First-principles data

Q: What does DFT (r2SCAN) give for the (10-10) surface of NiAuIn2 (P-3m1) (14.4 Å film)?
A: The work function φ is 4.0 eV.

Q: What does DFT (PBEsol) give for a (001)-oriented surface of Ti3V2N4 (C2/m) (film 6.2 angstroms in thickness)?
A: The work function φ is 3.8 eV.

Q: What does DFT (PBEsol) give for the (10-10) surface of Ti3N (R-3c) (5.9 Å film)?
A: The work function φ is 3.3 eV.

Task: estimate the rev-vdW-DF2 result for a (100)-oriented surface of ZrPd2Cu (Pmmn) (film 9.1 angstroms in thickness).
Answer: work function φ 4.6 eV

Task: estimate the DFT (r2SCAN) result for a (110)-oriented surface of BaPt2Sb2 (C2/m) (film 9.5 angstroms in thickness).
Answer: work function φ 3.8 eV

Task: estimate the BEEF-vdW result for a (110)-oriented surface of Ti2TaZn (P4/mmm) (film 9.1 angstroms in thickness) (remark: doubtful: the cells may differ in a second way, such as a distortion that only some of them made, so their differences needn't come from the stated change).
Answer: work function φ 4.4 eV

Q: What does DFT (r2SCAN) give for the (100) surface of HfTa2N (P4/nmm) (4.9 Å film)?
A: The work function φ is 3.5 eV.

Task: estimate the DFT (r2SCAN) result for a (110)-oriented surface of La6CN2 (P-1) (film 9.2 angstroms in thickness).
Answer: work function φ 2.6 eV

Q: What does DFT (LDA) give for the (110) surface of ScPt2In (P4/mmm) (21.9 Å film)?
A: The work function φ is 4.3 eV.

Q: What does optB88-vdW give for the (110) surface of ScAuZnAl (F-43m) (4.5 Å film)?
A: The work function φ is 4.4 eV.

Task: estimate the vdW-DF2 result for a (10-10)-oriented surface of Sc3Ru3Ge2Si (P-62m) (film 6.0 angstroms in thickness).
Answer: work function φ 4.2 eV

Task: estimate the DFT (r2SCAN) result for a (10-10)-oriented surface of AgIn (P6/mmm) (film 8.2 angstroms in thickness) (remark: doubtful).
Answer: work function φ 4.1 eV

Task: estimate the DFT (PBEsol) result for a (0001) thin film of Sc6Sn2O (~10 Å thick, indexed on the ordered crystal's axes, outermost Sc replaced by Ga).
Answer: work function φ 4.0 eV

Q: What does HSE03 give for a (0001)-oriented surface of Ta4Mo3 (R-3m) (film 6.5 angstroms in thickness)?
A: The work function φ is 3.7 eV.

Task: estimate the EV93 result for a (101)-oriented surface of BaAl2Ge2 (I4/mmm) (film 12.1 angstroms in thickness).
Answer: work function φ 3.7 eV

Q: What does mTASK give for a (10-10)-oriented surface of Sc3NiAu2 (P-3m1) (film 8.0 angstroms in thickness)?
A: The work function φ is 2.7 eV.

Task: estimate the DFT (PBEsol) result for a (100)-oriented surface of LiRuO3 (Pnma) (film 10.3 angstroms in thickness).
Answer: work function φ 5.1 eV

Q: What does r²SCAN+rVV10 give for the (010) surface of MgLa2Co2 (Immm) (8.6 Å film)?
A: The work function φ is 3.4 eV.

Q: What does rev-vdW-DF2 give for the (010) surface of CaPtSi (Pnma) (4.3 Å film)?
A: The work function φ is 2.9 eV.

Q: What does hybrid DFT (HSE06) give for a (11-20)-oriented surface of Ba2PtCuZn6 (R-3m) (film 9.9 angstroms in thickness)?
A: The work function φ is 3.3 eV.

Q: What does DFT (PBEsol) give for a (110)-oriented surface of MnCoPtAl (F-43m) (film 4.2 angstroms in thickness)?
A: The work function φ is 4.7 eV.

Task: estimate the hybrid DFT (HSE06) result for a (11-20)-oriented surface of BaRhCu2 (R-3m) (film 8.5 angstroms in thickness).
Answer: work function φ 3.0 eV

Task: estimate the HISS result for a (100)-oriented surface of La4SnSe3 (I4/mmm) (film 6.1 angstroms in thickness).
Answer: work function φ 2.9 eV

Task: estimate the r²SCAN+D3(BJ) result for a 2D form of h-ditungsten trinitride (3-layer).
Answer: work function φ 7.2 eV